AuBr5La4 [C2/m, monoclinic], iodine incorporated on the bromine sublattice (IBr) (site 2 of 3), 1 out of 15; HSE (remark: doubtful: it includes the strain energy of another functional's geometry); energy of substitution: 0.5 eV
Sn4BiTe5 [I4/m], S substituting for Te (next to 1 Bi and 5 Sn), 1 in 15; r²SCAN; energy of substitution: -0.1 eV
ordered W0.5Mo0.5SSe [Pmm2, orthorhombic], iodine incorporated on the sulfur sublattice (IS) (next to 1 Mo and 2 W), 1 out of 8; GGA-PBEsol (remark: doubtful: it includes the strain energy of another functional's geometry); energy of substitution: 2.1 eV
AuSn3Sr2Zn4 [C222, orthorhombic], cadmium incorporated on the zinc sublattice (CdZn) (site 2 of 3), 1 out of 12; r²SCAN; energy of substitution: 0.1 eV